First-principles data

formula  symmetry  case  functional  result
Tc3Fe2Si3  P63/mcm  (0001) surface  r2SCAN meta-GGA  surface energy σ 2.3 J m⁻²
TiSnO4  P-421m  -  r2SCAN meta-GGA  area-weighted mean surface energy from the Wulff construction 1.05 J m⁻²; dominant facet family's share of the equilibrium crystal shape (ECS) area 62 %; flatness of the equilibrium crystal shape 1; elongation ratio of the Wulff shape 1.59; ECS sphericity 0.87; formation energy E<sub>f</sub> of 5 nm NPs -2.452 eV atom⁻¹
W8Cr  I4/mmm  -  DFT (PBEsol)  B<sub>0</sub> 316 GPa
Mg<sub>3</sub>Hg<sub>2</sub>S<sub>5</sub>  I-4m2  -  HSE06 hybrid DFT  theoretical E<sub>gap</sub> 2.0 eV
low-temperature Li<sub>3</sub>AsO<sub>4</sub>  -  -  r2SCAN meta-GGA  ε<sub>STH</sub> − ε<sub>VBM</sub> 2.45 eV; STH binding energy 0.88 eV
MnHfBr<sub>6</sub>  P-31c  -  r2SCAN+rVV10  shear modulus of elasticity 10 GPa; E-modulus 25 GPa
AgZn<sub>2</sub>AlS<sub>4</sub>  I-42m  -  r2SCAN meta-GGA  hydrogenic donor binding energy 47.8 meV; donor Bohr radius 18.2 Å; effective static dielectric constant seen by a point charge 8.3
Ba7CdTa32O88  P312  -  r2SCAN meta-GGA  theoretical E<sub>gap</sub> 3.9 eV
ScInTe<sub>3</sub>  R3m  -  HSE06 hybrid DFT  theoretical E<sub>gap</sub> 1.2 eV
CoNb<sub>3</sub>S<sub>6</sub>  P6<sub>3</sub>22  -  r2SCAN meta-GGA  formation energy per atom -1.2 eV atom⁻¹
K<sub>2</sub>PbBe<sub>2</sub>F<sub>8</sub>  R-3m  -  r2SCAN+rVV10  average electron effective mass 1.39 m0
Bi<sub>3</sub>GaSi<sub>6</sub>O<sub>18</sub>  P3  -  r2SCANh  theoretical direct band gap 4.43 eV; theoretical band gap with SOC 4.38 eV; mass density 4.99 g/cc; energy relative to the most stable decomposition products 75 meV per atom